Computed values

An O atom (of a hydroxyl; neighbours Ga at 1.85 Å (which has 5 O), Ga at 2.04 Å (5 O); H at 0.982 Å; 0.98 Å from the defect) at interstitial H (charge +1; as a hydroxyl; nearest metals Zn at 2.4 Å, Ga at 2.4 Å, Ga at 2.5 Å, Ga at 2.5 Å and Zn at 2.6 Å) in amorphous In-Ga-Zn oxide (In:Ga:Zn = 1:3:6) (1 eV broadening, energy scale calibrated to ZnO's measured peak) was studied in r2SCAN with a full core hole (remark: such values missed their lab check; a learned potential made the glass; includes a lasting rearrangement of the glass), where its onset energy of the oxygen K-edge NEXAFS spectrum at the 0.25 Mb level equals 534.04 eV, its normalized first moment of the O K-edge XAS spectrum over 528–548 eV equals 539.75 eV and its X-ray energy at which the O K-edge absorption has its only peak equals 538.3 eV. Within r2SCAN with half a core hole, an O atom (neighbours Ga at 1.95 Å (which has 5 O), Zn at 2.06 Å (4 O), In at 2.12 Å (5 O), In at 2.29 Å (5 O); 1.58 Å from the defect) at an O vacancy (charge +2; the missing O was bonded to 1 In, 1 Ga and 2 Zn; nearest metals Ga at 2.0 Å, Zn at 2.1 Å, Zn at 2.2 Å, In at 2.4 Å and Ga at 3.5 Å) in am-InGaZnO4 (broadening width 1 eV, energies corrected to reproduce the experimental peak in ZnO) (remark: such values missed their lab check; a learned potential made the glass) is found to have an onset energy of the oxygen K-edge NEXAFS spectrum at the 0.25 Mb level of 531.75 eV, a normalized first moment of the O K-edge XAS spectrum over 528–548 eV of 538.73 eV, a 1st peak energy in O K-XANES (of 5 peaks) of 533.4 eV, an absorption peak position E_peak at the O K edge (peak 2 of 5) of 536.1 eV, a position of the 3rd of 5 oxygen K-edge X-ray absorption peaks of 538.5 eV and an O K-edge NEXAFS peak position (4th of 5) of 541.5 eV. An O atom (neighbours Zn at 1.92 Å (which has 4 O), In at 2.18 Å (6 O), In at 2.23 Å (5 O), In at 2.38 Å (3 O); 3.76 Å from the defect) at an O vacancy (charge 0; the missing O was bonded to 2 In and 1 Zn; nearest metals In at 1.7 Å, Zn at 2.0 Å, In at 2.2 Å, In at 3.1 Å and Zn at 3.8 Å) in non-crystalline In-Zn oxide of metal composition In:Zn = 1:1 (broadening width 1 eV, energies corrected to reproduce the experimental peak in ZnO) was studied in r2SCAN with half a core hole (remark: such values missed their lab check; a learned potential made the glass), where its onset energy of the oxygen K-edge NEXAFS spectrum at the 0.25 Mb level equals 531.33 eV, its normalized first moment of the O K-edge XAS spectrum over 528–548 eV equals 538.11 eV, its 1st peak energy in O K-XANES (of 4 peaks) equals 533.2 eV, its absorption peak position E_peak at the O K edge (peak 2 of 4) equals 535.2 eV, its position of the 3rd of 4 oxygen K-edge X-ray absorption peaks equals 537.0 eV and its O K-edge NEXAFS peak position (4th of 4) equals 540.9 eV. An O atom (neighbours Zn at 2.07 Å (which has 4 O), In at 2.13 Å (5 O), In at 2.17 Å (6 O), In at 2.18 Å (6 O)) in a-In–Ga–Zn–O with cation ratio In:Ga:Zn = 5:1:3 (defect-free quenched configuration #4, spectral broadening 1 eV, measured ZnO peak used as the energy calibration standard) was studied in LAK with a full core hole on r2SCAN geometries (remark: such values missed their lab check; a learned potential made the glass), where its onset energy of the oxygen K-edge NEXAFS spectrum at the 0.25 Mb level equals 531.65 eV, its normalized first moment of the O K-edge XAS spectrum over 528–548 eV equals 538.22 eV, its 1st peak energy in O K-XANES (of 2 peaks) equals 533.6 eV and its absorption peak position E_peak at the O K edge (peak 2 of 2) equals 539.0 eV. An O atom (neighbours In at 2.13 Å (which has 6 O), In at 2.20 Å (6 O), In at 2.25 Å (6 O), In at 2.30 Å (6 O)) in a-In–Ga–Zn–O with cation ratio In:Ga:Zn = 5:1:6 (defect-free quenched model 3 in its rearranged, lower-energy state, convolved with a 1 eV broadening function, energy axis calibrated on the observed ZnO peak) was studied in LAK with a full core hole on r2SCAN geometries (remark: such values missed their lab check; a learned potential made the glass), where its onset energy of the oxygen K-edge NEXAFS spectrum at the 0.25 Mb level equals 531.60 eV, its normalized first moment of the O K-edge XAS spectrum over 528–548 eV equals 537.89 eV, its 1st peak energy in O K-XANES (of 3 peaks) equals 533.1 eV, its absorption peak position E_peak at the O K edge (peak 2 of 3) equals 535.5 eV and its position of the 3rd of 3 oxygen K-edge X-ray absorption peaks equals 537.9 eV. An O atom (neighbours In at 2.08 Å (which has 6 O), In at 2.13 Å (6 O), In at 2.27 Å (5 O), In at 2.29 Å (6 O)) in am-In2O3 (defect-free quenched configuration #4, spectral broadening 1 eV, measured ZnO peak used as the energy calibration standard) was studied in LAK with a full core hole on r2SCAN geometries (remark: such values missed their lab check; a learned potential made the glass), where its onset energy of the oxygen K-edge NEXAFS spectrum at the 0.25 Mb level equals 531.83 eV, its normalized first moment of the O K-edge XAS spectrum over 528–548 eV equals 537.96 eV, its 1st peak energy in O K-XANES (of 3 peaks) equals 533.6 eV, its absorption peak position E_peak at the O K edge (peak 2 of 3) equals 536.0 eV and its position of the 3rd of 3 oxygen K-edge X-ray absorption peaks equals 538.2 eV. Within LAK with a full core hole on r2SCAN geometries, an O atom (neighbours Ga at 1.86 Å (which has 4 O), Ga at 1.88 Å (4 O), Ga at 1.89 Å (4 O)) in amorphous In-Ga-Zn oxide (In:Ga:Zn = 1:3:2) (defect-free, quenched sample 4, 1 eV broadening, energy scale calibrated to ZnO's measured peak) (remark: such values missed their lab check; a learned potential made the glass) is found to have an onset energy of the oxygen K-edge NEXAFS spectrum at the 0.25 Mb level of 533.26 eV, a normalized first moment of the O K-edge XAS spectrum over 528–548 eV of 538.71 eV, a 1st peak energy in O K-XANES (of 2 peaks) of 535.3 eV and an absorption peak position E_peak at the O K edge (peak 2 of 2) of 537.7 eV. An O atom (neighbours Ga at 1.88 Å (which has 5 O), In at 2.09 Å (5 O), In at 2.23 Å (6 O)) in amorphous In-Ga-Zn oxide (In:Ga:Zn = 2:2:1) (defect-free, quenched sample 1, 1 eV broadening, energy scale calibrated to ZnO's measured peak) was studied in LAK with a full core hole on r2SCAN geometries (remark: such values missed their lab check; a learned potential made the glass), where its onset energy of the oxygen K-edge NEXAFS spectrum at the 0.25 Mb level equals 531.57 eV, its normalized first moment of the O K-edge XAS spectrum over 528–548 eV equals 538.48 eV, its 1st peak energy in O K-XANES (of 2 peaks) equals 534.3 eV and its absorption peak position E_peak at the O K edge (peak 2 of 2) equals 536.1 eV. Within LAK with a full core hole on r2SCAN geometries, an O atom (neighbours Ga at 1.84 Å (which has 4 O), Zn at 1.94 Å (5 O), In at 2.33 Å (5 O), In at 2.36 Å (6 O)) in a-In–Ga–Zn–O with cation ratio In:Ga:Zn = 3:1:2 (defect-free quenched configuration #2, spectral broadening 1 eV, measured ZnO peak used as the energy calibration standard) (remark: such values missed their lab check; a learned potential made the glass) is found to have an onset energy of the oxygen K-edge NEXAFS spectrum at the 0.25 Mb level of 532.09 eV, a normalized first moment of the O K-edge XAS spectrum over 528–548 eV of 538.59 eV, a 1st peak energy in O K-XANES (of 4 peaks) of 533.8 eV, an absorption peak position E_peak at the O K edge (peak 2 of 4) of 535.3 eV, a position of the 3rd of 4 oxygen K-edge X-ray absorption peaks of 538.8 eV and an O K-edge NEXAFS peak position (4th of 4) of 547.3 eV. Within LAK with a full core hole on r2SCAN geometries, an O atom (of a hydroxyl; neighbours Ga at 1.94 Å (which has 4 O), Zn at 2.06 Å (4 O); H at 0.972 Å; 0.97 Å from the defect) at interstitial H (charge +1; as a hydroxyl; nearest metals Ga at 2.4 Å, Zn at 2.7 Å, Zn at 2.8 Å, Zn at 2.9 Å and Ga at 3.0 Å) in a-In–Ga–Zn–O with cation ratio In:Ga:Zn = 3:1:1 (broadening width 1 eV, energies corrected to reproduce the experimental peak in ZnO) (remark: such values missed their lab check; a learned potential made the glass) is found to have an onset energy of the oxygen K-edge NEXAFS spectrum at the 0.25 Mb level of 533.79 eV, a normalized first moment of the O K-edge XAS spectrum over 528–548 eV of 539.19 eV, a 1st peak energy in O K-XANES (of 3 peaks) of 535.4 eV, an absorption peak position E_peak at the O K edge (peak 2 of 3) of 537.4 eV and a position of the 3rd of 3 oxygen K-edge X-ray absorption peaks of 542.6 eV. Within LAK with a full core hole on r2SCAN geometries, an O atom (neighbours Ga at 1.83 Å (which has 4 O), Ga at 1.94 Å (5 O), Zn at 1.96 Å (4 O)) in a-In–Ga–Zn–O with cation ratio In:Ga:Zn = 1:1:4 (defect-free quenched configuration #2, spectral broadening 1 eV, measured ZnO peak used as the energy calibration standard) (remark: such values missed their lab check; a learned potential made the glass) is found to have an onset energy of the oxygen K-edge NEXAFS spectrum at the 0.25 Mb level of 532.43 eV, a normalized first moment of the O K-edge XAS spectrum over 528–548 eV of 538.89 eV, a 1st peak energy in O K-XANES (of 2 peaks) of 534.4 eV and an absorption peak position E_peak at the O K edge (peak 2 of 2) of 537.6 eV. Within r2SCAN with a full core hole, an O atom (neighbours Ga at 1.87 Å (which has 5 O), In at 2.21 Å (6 O), In at 2.24 Å (6 O), Zn at 2.26 Å (4 O)) in a-In–Ga–Zn–O with cation ratio In:Ga:Zn = 2:1:1 (defect-free quenched configuration #3, spectral broadening 1 eV, measured ZnO peak used as the energy calibration standard) (remark: such values missed their lab check; a learned potential made the glass) is found to have an onset energy of the oxygen K-edge NEXAFS spectrum at the 0.25 Mb level of 531.93 eV, a normalized first moment of the O K-edge XAS spectrum over 528–548 eV of 538.61 eV, a 1st peak energy in O K-XANES (of 3 peaks) of 534.0 eV, an absorption peak position E_peak at the O K edge (peak 2 of 3) of 539.7 eV and a position of the 3rd of 3 oxygen K-edge X-ray absorption peaks of 542.6 eV. An O atom (neighbours Ga at 1.88 Å (which has 4 O), Ga at 1.88 Å (4 O), Ga at 1.96 Å (5 O)) in am-Ga2O3 (defect-free quenched configuration #2, spectral broadening 1 eV, measured ZnO peak used as the energy calibration standard) was studied in LAK with a full core hole on r2SCAN geometries (remark: such values missed their lab check; a learned potential made the glass), where its onset energy of the oxygen K-edge NEXAFS spectrum at the 0.25 Mb level equals 533.05 eV, its normalized first moment of the O K-edge XAS spectrum over 528–548 eV equals 538.77 eV, its 1st peak energy in O K-XANES (of 2 peaks) equals 534.6 eV and its absorption peak position E_peak at the O K edge (peak 2 of 2) equals 538.7 eV. An O atom (neighbours Ga at 1.91 Å (which has 4 O), Zn at 1.98 Å (4 O), Zn at 2.11 Å (4 O), In at 2.45 Å (6 O), Zn at 2.45 Å (4 O)) in a-In–Ga–Zn–O with cation ratio In:Ga:Zn = 1:1:2 (defect-free quenched model 3 in its rearranged, lower-energy state, convolved with a 1 eV broadening function, energy axis calibrated on the observed ZnO peak) was studied in r2SCAN with half a core hole (remark: such values missed their lab check; a learned potential made the glass), where its onset energy of the oxygen K-edge NEXAFS spectrum at the 0.25 Mb level equals 532.17 eV, its normalized first moment of the O K-edge XAS spectrum over 528–548 eV equals 538.45 eV, its 1st peak energy in O K-XANES (of 4 peaks) equals 534.8 eV, its absorption peak position E_peak at the O K edge (peak 2 of 4) equals 536.2 eV, its position of the 3rd of 4 oxygen K-edge X-ray absorption peaks equals 538.1 eV and its O K-edge NEXAFS peak position (4th of 4) equals 546.5 eV. Within LAK with a full core hole on r2SCAN geometries, an O atom (neighbours Ga at 1.82 Å (which has 4 O), In at 2.06 Å (5 O), In at 2.22 Å (6 O)) in non-crystalline In-Ga oxide of metal composition In:Ga = 3:1 (defect-free quenched configuration #4, spectral broadening 1 eV, measured ZnO peak used as the energy calibration standard) (remark: such values missed their lab check; a learned potential made the glass) is found to have an onset energy of the oxygen K-edge NEXAFS spectrum at the 0.25 Mb level of 531.87 eV, a normalized first moment of the O K-edge XAS spectrum over 528–548 eV of 538.58 eV, a 1st peak energy in O K-XANES (of 4 peaks) of 533.7 eV, an absorption peak position E_peak at the O K edge (peak 2 of 4) of 536.3 eV, a position of the 3rd of 4 oxygen K-edge X-ray absorption peaks of 538.5 eV and an O K-edge NEXAFS peak position (4th of 4) of 541.9 eV. An O atom (neighbours Ga at 1.80 Å (which has 4 O), Zn at 1.97 Å (4 O), In at 2.13 Å (6 O)) in a-In–Ga–Zn–O with cation ratio In:Ga:Zn = 4:1:1 (defect-free quenched configuration #1, spectral broadening 1 eV, measured ZnO peak used as the energy calibration standard) was studied in r2SCAN with a full core hole (remark: such values missed their lab check; a learned potential made the glass), where its onset energy of the oxygen K-edge NEXAFS spectrum at the 0.25 Mb level equals 532.25 eV, its normalized first moment of the O K-edge XAS spectrum over 528–548 eV equals 538.26 eV, its 1st peak energy in O K-XANES (of 2 peaks) equals 535.9 eV and its absorption peak position E_peak at the O K edge (peak 2 of 2) equals 538.4 eV. Within LAK with a full core hole on r2SCAN geometries, an O atom (neighbours Ga at 1.90 Å (which has 3 O), In at 2.07 Å (5 O), In at 2.33 Å (6 O), In at 2.40 Å (5 O); 2.42 Å from the defect) at an O vacancy (charge 0; the missing O was bonded to 2 In and 1 Ga; nearest metals Ga at 1.6 Å, In at 1.8 Å, In at 1.9 Å, In at 3.1 Å and Ga at 3.3 Å) in a-In–Ga–Zn–O with cation ratio In:Ga:Zn = 4:2:3 (broadening width 1 eV, energies corrected to reproduce the experimental peak in ZnO) (remark: such values missed their lab check; a learned potential made the glass) is found to have an onset energy of the oxygen K-edge NEXAFS spectrum at the 0.25 Mb level of 531.59 eV, a normalized first moment of the O K-edge XAS spectrum over 528–548 eV of 538.27 eV, a 1st peak energy in O K-XANES (of 3 peaks) of 533.1 eV, an absorption peak position E_peak at the O K edge (peak 2 of 3) of 536.5 eV and a position of the 3rd of 3 oxygen K-edge X-ray absorption peaks of 544.3 eV. An O atom (neighbours Zn at 1.93 Å (which has 4 O), Zn at 2.08 Å (4 O), In at 2.13 Å (4 O), In at 2.48 Å (6 O); 1.81 Å from the defect) at an O vacancy (charge +2; the missing O was bonded to 4 In; nearest metals In at 2.2 Å, In at 2.5 Å, In at 2.6 Å, In at 2.6 Å and Zn at 2.9 Å) in amorphous In-Zn oxide (In:Zn = 1:3) (1 eV broadening, energy scale calibrated to ZnO's measured peak) was studied in LAK with a full core hole on r2SCAN geometries (remark: such values missed their lab check; a learned potential made the glass), where its onset energy of the oxygen K-edge NEXAFS spectrum at the 0.25 Mb level equals 531.65 eV, its normalized first moment of the O K-edge XAS spectrum over 528–548 eV equals 537.94 eV, its 1st peak energy in O K-XANES (of 2 peaks) equals 533.2 eV and its absorption peak position E_peak at the O K edge (peak 2 of 2) equals 542.4 eV. Within r2SCAN with a full core hole, an O atom (neighbours In at 2.10 Å (which has 6 O), In at 2.19 Å (6 O), In at 2.26 Å (6 O), In at 2.37 Å (6 O)) in amorphous In-Ga-Zn oxide (In:Ga:Zn = 10:1:1) (defect-free, quenched sample 1, 1 eV broadening, energy scale calibrated to ZnO's measured peak) (remark: such values missed their lab check; a learned potential made the glass) is found to have an onset energy of the oxygen K-edge NEXAFS spectrum at the 0.25 Mb level of 531.45 eV, a normalized first moment of the O K-edge XAS spectrum over 528–548 eV of 537.93 eV, a 1st peak energy in O K-XANES (of 2 peaks) of 533.4 eV and an absorption peak position E_peak at the O K edge (peak 2 of 2) of 538.0 eV. An O atom (neighbours In at 2.09 Å (which has 6 O), In at 2.11 Å (6 O), In at 2.24 Å (5 O), In at 2.26 Å (6 O); 3.19 Å from the defect) at an O vacancy (charge +2; the missing O was bonded to 1 In and 2 Ga; nearest metals Ga at 1.9 Å, In at 2.5 Å, Ga at 2.7 Å, In at 3.4 Å and Ga at 3.5 Å) in non-crystalline In-Ga oxide of metal composition In:Ga = 1:1 (broadening width 1 eV, energies corrected to reproduce the experimental peak in ZnO) was studied in LAK with a full core hole on r2SCAN geometries (remark: such values missed their lab check; a learned potential made the glass; includes a lasting rearrangement of the glass), where its onset energy of the oxygen K-edge NEXAFS spectrum at the 0.25 Mb level equals 531.64 eV, its normalized first moment of the O K-edge XAS spectrum over 528–548 eV equals 538.28 eV, its 1st peak energy in O K-XANES (of 3 peaks) equals 532.9 eV, its absorption peak position E_peak at the O K edge (peak 2 of 3) equals 535.1 eV and its position of the 3rd of 3 oxygen K-edge X-ray absorption peaks equals 539.5 eV.